1. bare Ru(0001), S atom (bonded to 3 Ru of the surface) of reacted H2S (split into S (on Ru) and 2 × H (on Ru)), coverage 0.99 per nm²: PBEsol ΔSCF on r2SCAN+rVV10 geometries (remark: other products may be lower) core-level S 2p3/2 binding energy (from the Fermi level, calibrated to one measured line) 161.64 eV
2. N_O defect in a-In-Ga-Zn-O with a cation ratio of In:Ga:Zn = 1:1:4, mean over sites, Fermi level at the conduction band minimum, against ½N2 and ½O2: HSE06 (remark: a learned potential made the glass; not checked against measurements, and a related check on crystals missed; a single hole may be bound too weakly) formation energy (charge 0) 4.65 eV
3. transition state for the gas-phase protolysis reaction BCl3 + HI → BCl2I + HCl, singlet path: ωB97X-D3(BJ) B-Cl distance (breaking bond) 1.98 Å, B-Cl Mayer bond order (breaking bond) 0.84, H-I distance (breaking bond) 1.87 Å, H-I Mayer bond order (breaking bond) 0.52, B-I distance (forming bond) 2.38 Å, B-I Mayer bond order (forming bond) 0.79
4. a-HfO2 with an OH site density of 6.7 sites/nm², PH3 adsorbed, 1.19 nm² cell: transition-state theory on HSE06-D3(BJ)//r2SCAN+rVV10 (remark: not checked against measurements; one patch of a glass that a learned potential made) Arrhenius activation energy of molecular desorption (250 °C) 0.58 eV, log10 of the rate constant of molecular desorption in s⁻¹ (150 °C) 7.9, log10 of the rate constant of molecular desorption in s⁻¹ (250 °C) 9.3, log10 of the rate constant of molecular desorption in s⁻¹ (350 °C) 10.2, log10 of the rate constant of molecular desorption in s⁻¹ (450 °C) 10.8
5. bare Si(100), with buckled dimers (p(2×2)), reaction ZrCl4 → ZrCl3* + Cl* (dissociative adsorption), 1.18 nm² cell: r2SCAN+rVV10 length of the new Zr-Si bond in the product 2.67 Å, length of the new Cl-Si bond in the product 2.08 Å
6. Al3Ti [I4/mmm], antisite disorder, D022 structure, long-range order parameter 0.00, where 1 is ordered and 0 random: GGA-PBEsol (remark: a cell changed shape, which a film might not allow) typical distance from Ti to the nearest Ti 2.80 Å, typical distance from Ti to the nearest Al 2.75 Å, typical distance from Al to the nearest Al 2.78 Å
7. a-InGaZnO (In:Ga:Zn = 10:1:1), In atom (bonded to 6 O; 2.54 Å from the defect) at interstitial H (charge +1; as a hydroxyl; nearest metals In at 2.5 Å, In at 2.6 Å, In at 2.6 Å, In at 2.9 Å and In at 3.1 Å): r²SCAN (remark: not checked against measurements; a learned potential made the glass; without the cell's charged background, about 0.2 eV higher per unit of positive charge; with the core hole its sign may differ) initial-state In 1s binding-energy shift (relative to its element's mean in the defect-free film) -0.01 eV, initial-state In 1s binding-energy shift (relative to the same atom without the defect) 0.13 eV
8. a free-standing (011) film of 8 cation layers cut from polar orthorhombic (Pca21) ZrO2, polar axis c, with 1 HF taken up on each face per 38 Å² cell: LDA on r2SCAN+rVV10 geometries (remark: not checked against measurements; includes the effect of the field from its faces' net charge; it may have no barrier to the lower form; rough, as the bare film leaves this phase; only metastable) energy change from the bare film (per HF taken up, negative if favorable) -1.733 eV
9. bare, unpassivated (0001) surface of the α polymorph of Al2O3, N atom (bonded to 2 C and Zr, and to Al of the surface; one of 3 alike) of intact adsorbed Zr(NEtMe)4, coverage 0.73 per nm²: HSE06 ΔSCF on r2SCAN+rVV10 geometries (remark: its lab check passed, but had no case like this) core-level N 1s binding energy (from the vacuum level of the adsorbate-free surface, calibrated to one measured line) 403.54 eV
10. the reaction NiCl2* + H* → NiCl* + HCl* on Ni/Si-terminated NiSi(111): harmonic transition-state theory on r2SCAN+rVV10//rev-vdW-DF2 (remark: the same calculation in rev-vdW-DF2 missed its lab check on barriers; the saddle is only one stage's, and another may be higher; a lower minimum lies just before the saddle; DFT didn't follow the whole path) log10 of the forward rate constant in s⁻¹ (200 °C, per site at unit coverages) -0.5, log10 of the forward rate constant in s⁻¹ (300 °C, per site at unit coverages) 1.9, log10 of the forward rate constant in s⁻¹ (400 °C, per site at unit coverages) 3.6
11. cleavage of chlorine from surface-bound SiHCl3, with SiHCl2 and Cl both staying adsorbed, on Mo3Si(110) terminated by silicon: rev-vdW-DF2 (remark: DFT didn't follow the whole path) Si-Cl distance in the transition state (breaking bond) 2.04 Å, magnitude of the transition state's imaginary frequency (rigid slab) 37 cm-1, net Bader charge on the adsorbate in the transition state -0.08 e, zero-point correction to the forward barrier 0.00 eV
12. amorphous HfF4, reaction Hf* + 4 F* + CO(g) → Hf vacancy + HfF4(CO)(g) at a top Hf atom (originally bonded to 6 F), 1.39 nm² cell: ωB97M-V//r2SCAN+rVV10 (remark: not checked against measurements; one site of one small amorphous model) overall reaction energy per atom removed 2.74 eV